First-principles data

crystal & system & functional & remark & ⁶⁹Ga isotropic hyperfine coupling constant [MHz] & smallest-magnitude principal component of the ⁶⁹Ga HFC tensor [MHz] & ⁶⁹Ga hyperfine tensor eigenvalue of second-largest magnitude [MHz] & ⁶⁹Ga hyperfine tensor eigenvalue of greatest magnitude [MHz] \\
\hline
amorphous InGaZnO$_4$ & Ga atom (neighbours O at 1.82, 1.85, 1.86 and 1.93 Å; nearest metal Zn at 2.88 Å; 4.16 Å from the defect) at an O vacancy (charge +1; the missing O was bonded to 2 In and 1 Ga; nearest metals Ga at 1.9 Å, In at 2.1 Å, In at 3.0 Å, Ga at 3.7 Å and Ga at 3.7 Å) & HSE06 on r2SCAN geometries & not checked against measurements; a learned potential made the glass; it may ionize in a larger cell; this method's Ga and In couplings were 30 to 70% too small in two measured radicals; the isotropic part lacks core polarization; this form is never the stable one in HSE06 & 155 & 150 & 151 & 165 \\
amorphous Ga$_2$O$_3$ & Ga atom (neighbours O at 1.88, 1.90, 1.95 and 2.08 Å; H at 1.59 Å; nearest metal Ga at 2.94 Å; 1.59 Å from the defect) at an O vacancy holding one H (charge 0; as H on metal; the missing O was bonded to 3 Ga; nearest metals Ga at 1.7 Å, Ga at 1.9 Å, Ga at 2.1 Å, Ga at 2.8 Å and Ga at 3.1 Å) & HSE06 on r2SCAN geometries & not checked against measurements; a learned potential made the glass; this method's Ga and In couplings were 30 to 70% too small in two measured radicals; the isotropic part lacks core polarization; this form is never the stable one in HSE06 & 160 & 153 & 154 & 171 \\
amorphous GaZnO_x (Ga/Zn = 5/1) & Ga atom (neighbours O at 1.88, 1.89, 1.89 and 1.89 Å; nearest metal Ga at 2.99 Å; 1.97 Å from the defect) at an O vacancy (charge +1; the missing O was bonded to 3 Ga; nearest metals Ga at 1.8 Å, Ga at 2.0 Å, Ga at 2.3 Å, Ga at 3.2 Å and Ga at 3.7 Å) & DFT-r2SCAN & not checked against measurements; a learned potential made the glass; this method's Ga and In couplings were 30 to 70% too small in two measured radicals; the isotropic part lacks core polarization; this form is never the stable one in HSE06 & 266 & 254 & 255 & 290 \\